* TlTa3O9 [P21/m]: Boltzmann equation in r²SCAN coherence fraction κ_C/(κ_P + κ_C) at 300 K from r2SCAN BTE calculations 27.98 %, κ_L,max/κ_L,min at 300 K (r2SCAN, BTE) 2.18, lattice thermal conductivity along the least conductive direction at 300 K (r2SCAN) 1.75 W/m·K, average phonon broadening relative to mode frequency at 300 K from the BTE with the r2SCAN functional 3.72 %, lattice thermal conductivity (κ_xx + κ_yy + κ_zz)/3 at 300 K (r2SCAN, BTE) 2.62 W/m·K
* CdBeS2 [I-42d], temperature: 300, mass of: Cd, mass: 200.6: Boltzmann equation in r²SCAN, with Cd's mass set to 200.6 wave-like tunneling fraction of the lattice thermal conductivity at 300 K from the Boltzmann transport equation in r2SCAN with the mass of one element altered 1.81 %, r2SCAN BTE 4ph share of heat-carrying phonon scattering at T = 300 K with mass substitution on one element 9.6 %, phonon mean free path at 50% cumulative lattice thermal conductivity at 300 K (BTE, r2SCAN, one element's mass changed) 213.3 nm, BTE-calculated LTC along the a axis at 300 K using r2SCAN with one element assigned a different mass 8.19 W/m·K, κ_l,b (300 K, BTE, r2SCAN, mass substitution on one element) 8.19 W/m·K, κ_ph ∥ c (300 K, phonon BTE, DFT-r2SCAN, modified mass for one element) 5.86 W/m·K
* Ti4Os5Al [P4/mmm], (105) surface: r2SCAN meta-GGA vacuum work function 4.77 eV
* ZrTe4 [P4/mcc, tetragonal], temperature: 600: Boltzmann equation in the hybrid HSE06 (remark: without scattering by electrons; metallic, and in good metals electrons carry most of the heat; the lattice part leaves out scattering by electrons, so may be too high) mean phonon thermal conductivity at 600 K from Boltzmann transport with the HSE06 hybrid functional 2.25 W/m·K, lattice thermal conductivity along the least conductive direction at 600 K (BTE, HSE06) 1.84 W/m·K, lattice thermal conductivity anisotropy ratio κ_max/κ_min at 600 K (BTE, HSE06) 1.66
* chalcopyrite copper aluminium ditelluride: AMSET without the carriers' screening of phonons (r²SCAN's bands fitted to HSE06's, with spin-orbit coupling) n-type carrier mobility at 300 K computed with AMSET 836 cm2/V·s, n-type PF_max at 300 K calculated with AMSET 33.8 μW/(cm K²), AMSET thermopower at n = 10¹⁹ cm⁻³ and T = 300 K -197 μV K⁻¹, maximum n-type thermoelectric figure of merit at 300 K for an assumed κ_L 0.39, electron drift mobility along the second-best axis at T = 300 K from AMSET 808 cm2/V·s, polar optical phonon scattering rate of electrons in the pure crystal at 300 K 9.0 per ps
* magnesium indium telluride [I-4, tetragonal]: Boltzmann equation in r²SCAN coherence fraction κ_C/(κ_P + κ_C) at 300 K from r2SCAN BTE calculations 1.00 %, κ_L,max/κ_L,min at 300 K (r2SCAN, BTE) 1.30, κ_lat along the lowest-conductivity axis (T = 300 K, BTE, r²SCAN) 2.77 W/m·K, average phonon broadening relative to mode frequency at 300 K from the BTE with the r2SCAN functional 1.00 %, average lattice thermal conductivity at 300 K (r2SCAN) 3.1 W/m·K
* (112)-oriented Tb2Ni2Zn surface [Immm, orthorhombic], ISPIN = 1: r2SCAN meta-GGA vacuum work function 3.36 eV
* (211)-oriented manganese distannide surface [I4/mcm, tetragonal]: r2SCAN meta-GGA vacuum work function 4.21 eV
* wurtzite-stannite Cu2CdSiS4: HSE06 hybrid DFT lattice thermal conductivity κ_a at 300 K (Boltzmann transport, HSE06 hybrid functional) 4.50 W/m·K, lattice contribution to the thermal conductivity along b at 300 K (Boltzmann transport, HSE06 hybrid functional) 3.38 W/m·K, κ_L,c (300 K, BTE, HSE06) 4.25 W/m·K, κ-weighted median phonon MFP (HSE06, BTE, 300 K) 165.3 nm, mean lattice contribution to the thermal conductivity at 300 K with all elements monoisotopic (Boltzmann equation, HSE06) 4.07 W/m·K, 4ph share of the total scattering rate of heat-carrying phonons at 300 K (HSE06 phonon BTE) 14.8 %
* TiGe2O6 [C2/c]: Boltzmann equation in r²SCAN+U wave-like tunneling fraction of the lattice thermal conductivity at 300 K from the Boltzmann transport equation with r2SCAN+U 15.16 %, κ_L,max/κ_L,min at 300 K from the r²SCAN+U phonon BTE 1.96, lattice thermal conductivity along the least conductive direction at 300 K (BTE, r2SCAN+U) 2.27 W/m·K, r2SCAN+U BTE mode-averaged phonon linewidth normalized by frequency at 300 K 2.89 %, r2SCAN+U BTE lattice thermal conductivity κ_lat at 300 K, averaged over x, y and z 3.09 W/m·K
* 1T-germanium disulphide: r²SCAN+rVV10 lattice thermal conductivity along the a axis at 300 K from the Boltzmann transport equation with r2SCAN 12.12 W/m·K, phonon thermal conductivity along b at 300 K from r²SCAN Boltzmann transport calculations 12.12 W/m·K, lattice thermal conductivity along the c axis at 300 K (BTE, r2SCAN) 2.10 W/m·K, κ-weighted median phonon MFP (r2SCAN, BTE, 300 K) 31.2 nm, Tr(κ_L)/3 of the isotopically pure material at 300 K (BTE, r2SCAN functional) 8.90 W/m·K, four-phonon contribution to the total scattering rate of heat-carrying phonons at 300 K (BTE, r2SCAN) 3.7 %
* Heusler AgAuZn2, wavelength: 633, thickness: 10: r²SCAN, from the optical spectrum Drude plasma frequency 9.30 eV
* (210)-oriented ordered Mg0.8Zn0.2Se surface [I-4, tetragonal]: r²SCAN+rVV10 IP 6.37 eV
* Ba3VO6 [Cmc21]: r2SCAN meta-GGA calculated density 4.69 g/cc, decomposition energy (negative if stable) 99 meV per atom, E_coh per atom 5.59 eV per atom
* barium zirconium borate [R-3c, rhombohedral], gap: G0W0: MPB, on r²SCAN with the gap of G₀W₀@r²SCAN shortest wavelength with anomalous dispersion in a waveguide 568 nm
* tetragonal bismuthyl iodide [P4/nmm, tetragonal]: r²SCAN+rVV10 lattice thermal conductivity along the a axis at 300 K from the Boltzmann transport equation with r2SCAN 3.71 W/m·K, phonon thermal conductivity along b at 300 K from r²SCAN Boltzmann transport calculations 3.71 W/m·K, lattice thermal conductivity along the c axis at 300 K (BTE, r2SCAN) 0.57 W/m·K, κ-weighted median phonon MFP (r2SCAN, BTE, 300 K) 17.5 nm, Tr(κ_L)/3 of the isotopically pure material at 300 K (BTE, r2SCAN functional) 2.67 W/m·K, four-phonon contribution to the total scattering rate of heat-carrying phonons at 300 K (BTE, r2SCAN) 15.4 %